Simulation summary

## interstitial O in the subsurface of Co/Si-terminated CoSi2(110), least strongly bound atom of the O adlayer (9.9 nm⁻², 8 per cell), lowest-energy site at a depth of up to 2.15 Å, other adatoms remaining on the surface
rev-vdW-DF2 results
remark: metastable, as a structure with a displaced host atom lies lower
height of O above the clean surface's top atoms: -0.82 Å
distance from O to the nearest Si: 1.66 Å
distance from O to the nearest Co: 1.98 Å
distance from O to the nearest other O of the layer: 2.61 Å
Bader charge of O: -1.57 e

## interstitial O in the Ru(10-11) subsurface, 1.5 O atoms/nm², lowest-energy site 2.15–4.3 Å below the surface
rev-vdW-DF2 results
height of O above the clean surface's top atoms: -3.49 Å
distance from O to the nearest Ru: 1.89 Å
Bader charge of O: -0.92 e

## O_ad on the (111) face of Pt, O adlayer at 14.8 at./nm² (7 at./cell), energetically preferred site of the most weakly held atom, rest of the layer still on the surface
rev-vdW-DF2 results
remark: metastable, as a structure with a displaced host atom lies over 1 eV lower
height of O above the clean surface's top atoms: 1.20 Å
distance from O to the nearest Pt: 2.04 Å
distance from O to the nearest other O of the layer: 2.79 Å
Bader charge of O: -0.60 e

## O penetration TS at RuAl(110) (Al/Ru-terminated), O adlayer at 5.3 atoms nm⁻², 4 per cell, its weakest-bound atom between the most stable site no deeper than 2.15 Å and the most stable site 2.15–4.3 Å deep, other adatoms left on the surface
rev-vdW-DF2 results
height of O above the clean surface's top atoms: -2.84 Å
distance from O to the nearest Al: 1.85 Å
distance from O to the nearest Ru: 2.01 Å
distance from O to the nearest other O of the layer: 4.22 Å
Bader charge of O: -1.49 e

## transition state for diffusion of O into the Si/Ti-terminated C54-TiSi2(131) surface, axes a < b < c, 1.4 O atoms/nm², between its most stable site on the surface and that up to 2.15 Å deep
rev-vdW-DF2 results
height of O above the clean surface's top atoms: -0.25 Å
distance from O to the nearest Si: 1.73 Å
distance from O to the nearest Ti: 2.06 Å
Bader charge of O: -1.44 e